In4Sb3Se (No. 121); r2SCAN+rVV10; density of electronic states at ε_F: 0.26 per eV per atom
SrPb2Sn3Te6 (C2/m); r2SCAN+rVV10; EFG tensor eigenvalue V_zz for Sr: -0.60 ×10²¹ V/m²; EFG asymmetry (Sr): 0.73; modulus of the strontium nuclear quadrupole coupling e²Qq/h: 4.46 MHz; highest NQR transition frequency for Sr: 0.711 MHz; EFG tensor eigenvalue V_zz for Pb: -1.83 ×10²¹ V/m²; EFG asymmetry (Pb): 0.56